## O$_{6}$SbScSr$_{2}$ (C2/m)
evGW0@r²SCAN results
computed smallest valence-to-conduction band gap at the same k-point: 6.669 eV

## InLu$_{2}$OZr (P4/mmm)
mBEEF results
volume: 19.6 Å³ per atom

## Ag$_{2}$CuMg$_{4}$ (R-3m)
GGA-PBEsol results
min. optical phonon freq. at Γ (imag. as negative): 62.29 cm⁻¹
basal-plane resistivity due to electron-phonon scattering at 300 K: 5.706 μΩ cm
e-ph resistivity at 300 K (I ∥ c): 9.047 μΩ cm
EPC constant λ: 0.243
electronic mean free path at T = 300 K: 20.34 nm

## AgAuF$_{8}$Na$_{2}$ (Fmmm)
GGA-PBEsol results
Voigt–Reuss–Hill shear modulus: 17.32 GPa
aggregate Young's modulus Y (VRH): 44.28 GPa
max. Γ phonon freq. (computed cell): 574.5 cm⁻¹
enthalpy of mixing ΔH$_{mix}$ from the I4/mcm end members NaAgF$_{4}$ and NaAuF$_{4}$: 0.848 meV atom⁻¹
Poisson's ratio from the Hill-averaged bulk and shear moduli: 0.278
longitudinal sound speed in the polycrystalline material: 3.341 km s⁻¹

## MoRh$_{2}$Zn (P4/mmm)
GGA-PBEsol results
density of states N(E) averaged over approximately E$_{F}$ ± 0.2 eV: 0.597 states/eV per atom
Fermi velocity averaged over the Fermi surface: 5.459 10⁵ m/s
Voigt–Reuss–Hill shear modulus: 116.6 GPa
aggregate Young's modulus Y (VRH): 300.8 GPa
c$_{11}$: 428.1 GPa
c$_{12}$: 120.5 GPa

## PtRh3 (Pmm2)
r²SCAN results
intrinsic resistivity at 300 K: 16.6 μΩ cm

## NiSc$_{3}$Zn$_{2}$ (P4/mmm)
PBEsol+SOC results
density of states N(E) averaged over approximately E$_{F}$ ± 0.2 eV: 0.790 states/eV per atom

## VHfS4 (P-6m2), on the lattice of WHfS4
rVV10 results
density of states N(E) averaged over approximately E$_{F}$ ± 0.2 eV: 0.317 states/eV per atom
spin polarization near the Fermi level: -46.99 %
highest spin moment of any atom: 0.918 Bohr magnetons

## Se$_{4}$Sn$_{2}$Te$_{2}$Ti (C2/m), P = 6 GPa
HSE06+D3(BJ) results
density of states N(E) averaged over approximately E$_{F}$ ± 0.2 eV: 0.253 states/eV per atom

## Zr4Pd4Li3Ag (Imm2)
HSE results
density of states N(E) averaged over approximately E$_{F}$ ± 0.4 eV: 0.394 states/eV per atom

## NiRu$_{5}$ (P-6m2), P = 5 GPa
r²SCAN results
(V − V$_{0}$)/V$_{0}$: -1.533 %

## PtYZr (P4/nmm)
r²SCAN results
ρλ figure of merit for c-axis transport: 16.65 10⁻¹⁶ Ω m²

## F$_{6}$PbTi (Fm-3m), lattice parameters set to CaTiF$_{6}$ values
HSE results
computed smallest valence-to-conduction band gap at the same k-point: 4.465 eV

## Al$_{2}$Co$_{3}$Cu (P4mm), biaxially strained by +1.5% in the (001) plane
MACE-MPA-0 (machine-learned potential) results
E$_{strain}$: 1.859 meV atom⁻¹
half-trace of the in-plane stress tensor (compression negative): 1.721 GPa

## In$_{4}$Sr (I4/mmm)
r²SCAN results
density: 6.222 g/cm3
mean NN distance: 3.041 Å
unit cell dimension a: 4.908 Å
c: 12.12 Å
avg. NN distance at the Sr site (16 neighbors): 3.819 Å

## Hf6N2O (P-31m)
r²SCAN results
density of states N(E) averaged over approximately E$_{F}$ ± 0.2 eV: 0.508 states/eV per atom

## AuNa$_{3}$O (Pm-3m)
GGA-PBEsol results
c$_{44}$: 19.10 GPa
Poisson's ratio from the Hill-averaged bulk and shear moduli: 0.240
longitudinal sound speed in the polycrystalline material: 3.576 km s⁻¹
transverse wave speed c$_{T}$ in a polycrystalline solid: 2.091 km s⁻¹
Debye temperature Θ$_{D}$ from the average sound velocity: 259.1 K

## PPt$_{3}$Sr (I4mm)
r²SCAN+SOC results
volume: 18.2 Å³ per atom

## NaTl4Br3I2 (C2/m)
PET-MAD-S 1.6 (machine-learned potential) results
Voigt–Reuss–Hill shear modulus: 6.88 GPa
aggregate Young's modulus Y (VRH): 17.76 GPa
Poisson's ratio from the Hill-averaged bulk and shear moduli: 0.291
longitudinal sound speed in the polycrystalline material: 1.999 km s⁻¹
transverse wave speed c$_{T}$ in a polycrystalline solid: 1.086 km s⁻¹
Debye temperature Θ$_{D}$ from the average sound velocity: 107.3 K

## CoGd$_{2}$Ir$_{5}$Pt$_{4}$ (Immm)
HSE results
remark: doubtful: the cell isn't fully relaxed
density of states N(E) averaged over approximately E$_{F}$ ± 0.4 eV: 0.442 states/eV per atom
spin polarization near the Fermi level: -8.82 %
highest spin moment of any atom: 7.058 Bohr magnetons
enthalpy of mixing ΔH$_{mix}$ from the P6/mmm end members GdIr$_{3}$Pt$_{2}$ and GdCo$_{3}$Pt$_{2}$: -23.16 meV atom⁻¹

## CuMoNiTi$_{3}$ (I4/mmm), biaxially strained by +1% in the (110) plane
EAM (force field) results
remark: without LO-TO splitting
ω$_{max}$(Γ): 284 cm⁻¹

## CaI$_{3}$PZn$_{2}$ (Pm)
GGA-PBEsol results
remark: without LO-TO splitting
ω$_{max}$(Γ): 378 cm⁻¹

## PtSi$_{2}$ (Pnnm)
GGA-PBEsol results
density of states N(E) averaged over approximately E$_{F}$ ± 0.4 eV: 0.325 states/eV per atom
max. Γ phonon freq. (computed cell): 444.1 cm⁻¹

## Hg$_{2}$LiO$_{2}$Se$_{2}$Tl (C2)
r²SCAN results
avg. NN distance at the O site (4 neighbors): 2.184 Å